Calculated properties

monoclinic HfO2 (space group P21/c), Zr on Hf's site next to interstitial H, charge 0, spin 1/2, about C1 symmetry, nucleus: Zr with 7 O at 2.14 to 2.25 Å and 1 H at 2.34 Å, part of the defect and with the most spin
functional: PBEsol on HSE06 geometries
remark: hardly checked against measurements for such a metal; this charge is never the stable one; the orbital term is left out, and may be large; the isotropic part lacks core polarization
⁹¹Zr dipolar hyperfine term T (A∥ = a_iso + 2T): -12.1 MHz

Ta(CH3)3Cl2 + CH3OH → Ta(CH3O)(CH3)2Cl2 + CH4 (gas-phase protonolysis)
functional: transition-state theory with Eckart tunneling on CCSD(T)//ωB97X-D3(BJ)
remark: the same calculation in ωB97M-V missed its lab check on rates; its basis overbinds saddles with such heavy atoms, so the barrier is probably too low
log10 of the high-pressure-limit rate constant (cm³ molecule⁻¹ s⁻¹) at 100 °C: -18.4
log10 of the high-pressure-limit rate constant (cm³ molecule⁻¹ s⁻¹) at 200 °C: -17.6
log10 of the high-pressure-limit rate constant (cm³ molecule⁻¹ s⁻¹) at 300 °C: -17.1
log10 of the high-pressure-limit rate constant (cm³ molecule⁻¹ s⁻¹) at 400 °C: -16.7

one K atom on free-standing monolayer 1H-MoTe2 with one Mo vacancy
functional: r2SCAN+rVV10
remark: not checked against measurements; assumes that the spin changes freely
penetration barrier through the sheet from the landing site: 2.89 eV

otherwise H-covered Si(001)-2×1, with its top layer of Ge, reaction B(C2H5)2* → BH(C2H5)* + C2H4(g) (β-hydride elimination; the group's β H atom goes to the B atom that bore the alkyl) at the two atoms of one dimer (Ge-B(C2H5)2 and Ge-H), 2.36 nm² cell
functional: HSE06-D3(BJ)//r2SCAN+rVV10 with a ωB97M-V cluster correction
remark: not checked against measurements
energy of the separated products relative to the initial state: 1.66 eV

amorphous ternary oxide containing gallium and zinc in a mole ratio of 1 to 1, Ga atom (bonded to 4 O and 1 H; to 5 O without the defect; 1.73 Å from the defect) at an O vacancy holding one H (charge -1; as H on metal; the missing O was bonded to 1 Ga and 3 Zn; nearest metals Zn at 1.7 Å, Ga at 1.7 Å, Zn at 1.8 Å, Zn at 2.1 Å and Zn at 3.7 Å)
functional: r²SCAN
remark: such values missed their lab check; a learned potential made the glass; it may ionize in a larger cell; metals trap two of the electrons
⁷¹Ga quadrupolar coupling constant C_Q: 10.5 MHz
EFG tensor asymmetry: 0.52

hydrogenated amorphous silicon carbonitride (SiCN:H) with 21% H (modelled as Si46N32C26H28), reaction Si-H + H2 → Si-H + H2 of one molecule with one Si-H bond, at one 1.46 Å bond picked as typical, with the attacked Si bonded to 1 H and 3 N, and the leaving H to 1 Si
functional: transition-state theory on r2SCAN+rVV10
remark: not checked against measurements; the glass is a bond-switching model; other bonds change too; this glass's gap and easiest reactions may be those of defects; may be several orders of magnitude too high; no tunnelling or back reaction
lg k at 25 °C (rate constant k in s⁻¹, reactant molecule already beside the bond): -27.2
common logarithm of the rate per bond in s⁻¹ at sorption equilibrium with 1 bar of gas at 25 °C: -35.5

NbAs (niobium arsenide) (space group I41md), freestanding 0.68-nm-thick (112)-oriented thin film, 6-atomic-layer slab with inequivalent surfaces, ordered Cl overlayer adsorbed on the Nb-terminated top at a coverage of 3.2 atoms nm⁻², current in the [11-1] direction at 300 K
functional: r²SCAN
remark: not checked against measurements; magnetic here, unlike the bulk, perhaps spuriously; functionals differ widely on its moments; very sensitive to the Fermi level
ballistic Landauer conductance per width: 0.512 G₀/nm
ballistic conductance normalised to cross-sectional area: 0.0584 ×10¹⁵ S/m²
bulk-normalized ballistic conductance per area: 1.97
bulk-normalized conductivity (CRTA, same τ as bulk): 0.972
percentage of ballistic conductance carried by majority-spin electrons: 80 %

interstitial F in amorphous Ga-Zn oxide (Ga:Zn = 1:5), mean over sites
functional: r²SCAN
remark: a learned potential made the glass; not checked against measurements; a lower hop is often missed; one hop doesn't show how mobile it is
smallest single-hop migration energy barrier for F at charge -1: 0.77 eV